- [1-10] asymmetric tilt boundary Σ3(774)/(558) in BCC W: DFT-r2SCAN shortest W-W distance 2.49 Å